Q: What does PBEsol give for NiAs-type magnesium telluride [P63/mmc, hexagonal] (compare: structure)?
A: The electronic band gap from the PBE functional revised for solids (PBEsol) is 0.84 eV.
When MgTe (phase not stated) is measured, the band gap is 3.6 eV.

Q: What does r2SCAN give for Sr2AlS3 [C2, monoclinic]?
A: The formation energy from the elements is -1.91 eV per atom.

Task: estimate the the learned potential PET-MAD, at its own relaxed structure and not DFT's result for LaBiZnO4 [P-1].
Answer: mean atomic volume of the MLFF-optimized structure 14.73 A^3/atom, MLFF-predicted E_form after MLFF relaxation -2.197 eV per atom and machine-learned force field energy above the hull of competing phases at MLFF-optimised geometries 96 meV per atom

Q: What does r2SCAN+U give for Cr3Nb2WO12 [I41md]?
A: The bulk modulus is 230 GPa.

Q: What does r2SCAN give for Nb4SiC2 [Cmcm, orthorhombic]?
A: The calculated VBM–CBM gap is 0.00 eV.

Task: estimate the r2SCAN result for Zr3Cu5 [P21, monoclinic] (remark: the magnetic order is undecided).
Answer: magnetic moment 0.04 μB/atom

Task: estimate the linear response in PBEsol result for Ta3MoMn4 [Im-3m, cubic].
Answer: EPC constant λ 0.34

Task: estimate the r2SCAN+rVV10 result for Li3In3Sn5 [P63mc].
Answer: V/N 26.5 A^3/atom

Task: estimate the r2SCAN result for MnFeSiO4 [Pnma, orthorhombic].
Answer: largest atom-resolved magnetic moment 4.20 μ_B, μ_0M_s 0.00 T and min(E_non-FM) − EFM -39 meV per magnetic atom

Task: estimate the r2SCAN+U+rVV10 result for AgVI3 [R3c, rhombohedral].
Answer: formation energy from the elements -0.49 eV per atom

Task: estimate the r2SCAN result for TiZnSn6 [P3m1, trigonal].
Answer: mass per unit volume 5.94 g/cc, signed distance to the hull of all other phases (positive above) 84 meV per atom and atomization energy per atom 3.24 eV per atom

Q: What does vdW-DF-cx give for HfGeS3 [Pnma, orthorhombic]?
A: The magnetic moment is 0.00 μB/atom.

Q: What does r2SCAN give for the (100) surface of KWO3 [Pm-3m, cubic]?
A: The surface energy per unit area is 1.12 J/m².

Q: What does r2SCAN+rVV10 give for Bi2Te [P-3m1]?
A: The mass per unit volume is 8.63 g/cc, the signed distance to the hull of all other phases (positive above) is 5 meV per atom, the atomization energy per atom is 2.68 eV per atom and the DOS at the Fermi level is 0.04 per eV per atom.

Q: What does r2SCAN give for MnFeGa [P63/mmc, hexagonal]?
A: The largest atom-resolved magnetic moment is 3.49 μ_B, the μ_0M_s is 1.75 T, the absolute DOS spin polarization at EF is 70 % and the min(E_non-FM) − EFM is 29.3 meV per magnetic atom.

Q: What does r2SCAN give for LiMnPt2 [P4/mmm, tetragonal]?
A: The V/N is 14.0 A^3/atom.

Q: What does HSE06 give for Hf2ON2 [C2/c]?
A: The magnetic moment is 0.00 μB/atom.

Q: What does r2SCAN+rVV10 give for the (0001) surface of Bi2Po2Te [R-3m, rhombohedral]?
A: The ionization energy is 5.20 eV.

Task: estimate the r2SCAN+rVV10 result for BiScSnO5 [Cc, monoclinic].
Answer: V/N 13.2 A^3/atom

Q: What does r2SCAN+rVV10 give for Mo5NiP2 [Pmmn, orthorhombic]?
A: The magnetic moment is 0.00 μB/atom.

Q: What does HSE06 give for NaCaGd2Y3O5Br2Cl4 [Cm]?
A: The calculated VBM–CBM gap is 1.63 eV.

Task: estimate the PBEsol+DMFT at 600 K with a fixed double counting, paramagnetic result for Ni2Al2Si [P3m1, trigonal] (double counting: fixed, bands: pbesol, kelvin: 600).
Answer: PM-state E_gap (DMFT) 0.0 eV, m*/m_DFT from DMFT 1.10, Sommerfeld coefficient γ per formula unit from DMFT 2.6 mJ/(mol K²), max. long-lived local moment mz (DMFT, PM phase) 0.01 μ_B and maximum root-mean-square z component of the instantaneous local moment in DMFT 0.94 μ_B

Task: estimate the r2SCAN+D4 result for AgGa4GeSb3 [P-43m, cubic].
Answer: V/N 25.3 A^3/atom

Task: estimate the HSE06 result for T′-lanthanum cuprate.
Answer: calculated VBM–CBM gap 2.23 eV